Calculated properties

compound & symmetry & system & functional & remark & result \\
\hline
a-Ga-Zn-O (cation ratio Ga:Zn = 1:5) & - & O atom (bonded to 1 Ga and 3 Zn; to 3 Zn without the defect; 3.88 Å from the defect) at interstitial H (charge -1; as a hydroxyl; nearest metals Zn at 2.3 Å, Zn at 2.4 Å, Zn at 2.5 Å, Ga at 2.5 Å and Zn at 2.7 Å) & r2SCAN meta-GGA & not checked against measurements; a learned potential made the glass; metals trap two of the electrons, and in HSE06 such forms are almost never as stable as charge +1; includes a lasting rearrangement of the glass; without the cell's charged background, about 0.2 eV higher per unit of positive charge; with the core hole its sign may differ & initial-state contribution to the O 1s binding energy shift from the average over O atoms in the defect-free film -0.09 eV; initial-state oxygen 1s core-electron binding energy minus that of the same atom without the defect 0.10 eV \\
bare β-Si3N4(0001) & - & C atom (in C6H18N3Si; bonded to 3 H and N; C-N 1.49 Å) of reacted SiH(NMe2)3 (split into C6H18N3Si (on N and Si) and H (on N)), coverage 0.67 per nm² & r2SCAN+rVV10 & the surface is metastable, as it has a lower form; other products may be lower & bond distance R(C–H) 1.09 Å; height above the topmost non-hydrogen atom of the adsorbate-free surface 1.9 Å \\
short-circuited Pt(111)/Hf0.5Zr0.5O2(111)/Pt(111) capacitor with the film in the ferroelectric Pca2_1 phase & - & 6 cation planes thick, ordered alloy, fcc Pt strained to fit the film, abrupt single-domain model, polarization counted from cubic fluorite, with 1/2 H added for each outermost cation at its top interface, polarized away from the top interface & r2SCAN+rVV10 & not checked against measurements & polarisation along the film normal at mid-thickness as a proportion of its bulk value 106 % \\
tungsten mononitride & Pm-3m, cubic & Bi substituting for W & optB86b-vdW on r2SCAN geometries & not checked against measurements & solution energy of Bi relative to bulk Bi and bulk W 6.28 eV \\
TaSi2 & P6222 & free-standing 0.58 nm diameter [10-10] nanowire, 15 atoms per repeat, as Ta5Si10 & r2SCAN meta-GGA & this method missed its lab check on elements' work functions; partly reconstructed from the ideal cut & workfunction ϕ 4.35 eV \\
N2H4* → NH2NH* + H* on Mo(110) already carrying 7.1 × 10¹⁴ CO/cm² & - & 1.12 nm² cell & rev-vdW-DF2 & this method missed its lab check on clean surfaces' barriers & barrier height from the adsorbed reactant to the transition state 1.05 eV; reverse activation barrier from the separately adsorbed products 1.80 eV; difference in gas-referenced transition-state energy between the covered and clean surfaces (covered − clean) -0.09 eV \\
single phosphorus atom on the (111) face of platinum & - & - & transition-state theory on r2SCAN+rVV10 & this method missed its lab check on barriers; the program warned about an electronic state & per-path rate constant for hopping in the lowest-barrier direction at 25 °C 1700 s⁻¹; per-path rate constant for hopping in the lowest-barrier direction at 100 °C 140000 s⁻¹; per-path rate constant for hopping in the lowest-barrier direction at 250 °C 2.2e+07 s⁻¹; per-path rate constant for hopping in the lowest-barrier direction at 400 °C 3.7e+08 s⁻¹ \\
amorphous Si2N2O with surface densities of 1.7 NH2, 3.4 OH and 3.4 NH per nm² & - & Cl atom (bonded to B; one of 3 alike) of intact adsorbed BCl3, coverage 0.85 per nm² & r2SCAN+rVV10 & one small patch, and a learned potential made the glass; the surface is metastable, as it has a lower form; a bond of the surface opens & bond distance R(Cl–B) 1.95 Å; height above the topmost non-hydrogen atom of the adsorbate-free surface 0.5 Å \\
freestanding ZrO2 membrane with (100) faces and 6 cation layers, derived from the polar oIII polymorph (Pca2_1) & - & polar axis c, 1×2 cell, bare, doped with 1 Zn for Zr and 1 O vacancy per 51 Å² cell, dopants in the second cation layer & one-shot HSE06 on r2SCAN+rVV10 orbitals and geometries & not checked against measurements & E_sol (wurtzite ZnO consumed, monoclinic ZrO2 released) 0.854 eV per Zn \\
interstitial H in a non-crystalline In-Ga-Mg mixed oxide (In:Ga:Mg = 1:1:1 by moles of metal) & - & charge +1, as a hydroxyl whose O is bonded to Mg at 2.00 Å, In at 2.19 Å, In at 2.64 Å, with the next O 1.61 Å from H & r2SCAN meta-GGA & a learned potential made the glass; this method's wavenumbers just missed their lab check & O-H stretching frequency in the harmonic approximation 2982 1/cm; interatomic distance of the O–H bond 1.001 Å; QB(H) 0.61 e \\
zinc blende SiGe & F-43m, cubic & F in an interstitial position paired with P substituting for Si, an ordered alloy, charge 0, Cs symmetry, local vibrational mode: the 2nd highest of 7, mostly of atoms other than the defect's F and P & RPBE at r2SCAN's lattice & - & harmonic vibrational frequency (64-site supercell, single k-point) 424 1/cm \\
CHCHCC adsorbed on Ir(100) & - & - & rev-vdW-DF2 & this method missed its lab check & formation energy with CH4(g) and H2(g) as reference states 3.60 eV \\
HfB2 & P6/mmm & Rh on B's site & r2SCAN meta-GGA & not checked against measurements; may not be converged with the cell's size & solution energy of Rh relative to bulk Rh and bulk B 4.36 eV \\
P42/nmc-phase HfO2 whose cation sites are 12.5% Gd and whose O sites are 3.12% vacant, the vacancies compensating the dopant & - & clamped to the polar phase's (001) plane at -2% biaxial strain, in its own lowest orientation, one quasi-random Hf28Gd4O62 cell & DFT-LDA & the same calculation in r2SCAN+rVV10 missed its lab check; the tetragonal cell is distorted, and is tetragonal only on average & total energy relative to the ferroelectric orthorhombic (Pca2_1) film -31.1 meV per formula unit \\
gaseous BO & - & name: boron monoxide & binary-encounter-Bethe (BEB) theory on G0W0 levels//ωB97X-D3(BJ) & not checked against measurements & electron impact energy at maximum σ_ion 86 eV \\
theta-Al2O3 & C2/m & Hf on Al's site next to Si on Al's site, in its lowest form at each charge & r2SCAN meta-GGA & not checked against measurements & relaxation volume ΔV_rel of the 0 charge state 13.0 Å³; rate of change of formation energy with (001) in-plane biaxial tensile strain at charge 0 -102 meV/%; strain derivative of the defect formation energy under uniaxial tension along [100], charge state 0 46 meV/% \\
wurtzite zinc oxide & - & Ru substituting for Zn, net spin 0 μB at charge +2 and 1 μB at charge +1, in a metastable form at charge +1 & r2SCAN meta-GGA & a lower electronic state was found; such values missed their lab check & reorganization energy in charge state +2, from the optimized geometry of charge state +1 0.94 eV; mean number of phonons emitted (Huang–Rhys factor) on relaxing in charge state +2 from the charge +1 geometry 28; 1D effective phonon energy ħΩ, charge +2, +2/+1 CCD 30 meV; 1D effective phonon energy ħΩ, charge +1, +2/+1 CCD 28 meV \\
bixbyite-structure In2O3(111) after fluorination, 10.1 F·nm⁻² & - & etch step *InF3 + *O + HF(g) + H2O(g) → *InF3-F + *O-H + H2O(g) (HF splitting its H-F bond over InF3 and O, with H2O as the proton's relay), at a site with one In that starts bonded to O at 2.09, O at 2.17, O at 2.29, F at 2.11, F at 2.16 and F at 2.24 Å, 1.78 nm² cell & transition-state theory on RPBE//r2SCAN+rVV10 & not checked against measurements; a higher saddle may lie on the way; a lower path may exist; a surface atom is also pulled from its site; the products lie above the transition state; the surface has many forms, and lower ones may exist & log10 of the rate constant in s⁻¹ for passage from the adsorbed state through the TS at 25 °C -3.8; log10 of the rate constant in s⁻¹ for passage from the adsorbed state through the TS at 250 °C 3.4; log10 of the rate constant in s⁻¹ for passage from the adsorbed state through the TS at 600 °C 7.3 \\
reaction RhCp(CO)2* → Rh(CO)2* + (Cp)* on Rh(111) & - & - & harmonic transition-state theory on rev-vdW-DF2 & this method missed its lab check on barriers; a ligand is bound by another atom than usual; it probably has a faster way to split; DFT didn't follow the whole path & lg(k_rev/s⁻¹) at 300 °C, site-normalised, unit coverages 2.5 \\
rhombohedral BaTiO3 & R3m & interstitial Pt & r2SCAN with HSE06 band edges & not converged with the cell's size; a lower state may be missing; spin-orbit coupling matters here, and is left out; less sure for a partly filled d or f shell; an unsure finite-size correction; the carriers may be the host's own; a charge may not be stable; the host's gap is unsure & (5+/4+) level relative to the valence band maximum 0.33 eV; (5+/4+) level's depth below the conduction band minimum 3.63 eV \\
pristine (0001) facet of Co & - & ordered monolayer of the carboxylic acid C8H8O2 (R-COOH → RCOO* + ½ H2, R = benzyl), 3.81 molecules per nm², 2 per cell & rev-vdW-DF2 & this kind of calculation missed its lab check; such tilts were far too large & mean tilt angle θ of the tails relative to the surface normal 67 ° \\
a-Ga-Zn-O (cation ratio Ga:Zn = 1:2) & - & O atom (bonded to 1 Ga and 2 Zn; 3.31 Å from the defect) at an O vacancy holding one H (charge +1; as H on metal; the missing O was bonded to 1 Ga and 2 Zn; nearest metals Ga at 1.8 Å, Zn at 1.9 Å, Zn at 2.6 Å, Zn at 3.4 Å and Ga at 3.4 Å) & r2SCAN meta-GGA & not checked against measurements; a learned potential made the glass; without the cell's charged background, about 0.2 eV higher per unit of positive charge; with the core hole its sign may differ & initial-state contribution to the O 1s binding energy shift from the average over O atoms in the defect-free film -0.24 eV; initial-state oxygen 1s core-electron binding energy minus that of the same atom without the defect 0.06 eV \\
YAG garnet & - & Pd substituting for Al, on the 16a site with 6 O neighbours at a mean 1.92 Å & G₀W₀@r2SCAN + r2SCAN relaxation energies & less sure for a partly filled d or f shell; the host's gap may be too narrow; not converged with the cell's size; not checked against measurements & (+/0) level relative to the valence band maximum 3.31 eV \\
H2PO4⁻-mediated W–O bond scission in the WO3 model cluster WO2(OH)-OWO2OH in water & - & 3 further explicit waters, etchant at 1 mol/L, an alternative to the lowest path found, a path on which the metal first binds the new group & ωB97M-V/C-PCM//B3LYP-D4 & this method missed its lab check; the metal has fewer neighbors than in many solids, so may react far more easily than its film; the metal may hold too few waters; ωB97M-V's barriers on metals are below measured ones; forms with a further bridge, which can be much lower, were left out & activation free energy at 25 °C (largest rise from the reactants or any earlier minimum) 52.6 kJ mol⁻¹ \\